Computed values

YAu2Si2 (space group I4/mmm, No. 139) | DFT (r2SCAN) | average volume per atom 18 Å³ per atom
Li2BeSe2 (space group P2/m, No. 10) | r2SCAN+rVV10 | calculated lowest direct bandgap 3.33 eV
Er3CuSiS7 (space group P6_3, No. 173) | hybrid DFT (HSE06) (remark: 4f levels left out) | calculated band gap 2.9 eV
SrPt3P (space group P4/nmm) | phonons alone in r2SCAN, at 300 K | electronic mean free path ℓ at T = 300 K 2.5 nm
Lu2NiSn6 (space group Cmmm, No. 65) | DFT (r2SCAN) | planar-surface α_s 36 % | −ε′/ε″ (633 nm) 0.23 | power reflection coefficient at 633 nm 62 % | daylight transmittance at a film thickness of 10 nm 19 % | polarization contrast in reflectance at 633 nm 3 points | avg. imaginary dielectric constant from band-to-band transitions (800–2500 nm) 41.3
ReOs2Sn3As4 (space group I4/mmm, No. 139), element: Sn | a learned potential, harmonic, on a structure that the potential relaxed and DFT didn't | lowest Γ-point optical phonon frequency from a machine-learned potential (negative if imaginary) 77 1/cm | highest zone-centre mode wavenumber from an ML force field neglecting LO/TO splitting 272 1/cm | minimum phonon frequency over cell-doubling q-points with a machine-learned interatomic potential (negative values denote imaginary frequencies) 66 1/cm | largest imaginary phonon frequency from a machine-learning potential (given as negative, 0 if none) 0 1/cm | highest phonon frequency from a machine-learned interatomic potential 275 1/cm | first moment of the normalised phonon DOS from a machine-learned potential 170 1/cm
Y2ONF (space group P-3m1, No. 164) | r2SCAN+rVV10 | formation energy -3.3 eV/atom
ZrNBr (space group R-3m) | r2SCAN+D4 | calculated band gap 1.8 eV
ZrTeS (space group P-3m1, No. 164) | r2SCAN+rVV10 | formation energy -1.4 eV/atom
Na3Sb(AsF6)2F6 (space group P312, No. 149) | DFT (r2SCAN) | formation energy -2.6 eV/atom
RbK(IO3)2 (space group R3, No. 146) | hybrid DFT (HSE06) | calculated lowest direct bandgap 5.73 eV
InBN (space group Pca2_1, No. 29) | r2SCAN+rVV10 | formation energy -0.8 eV/atom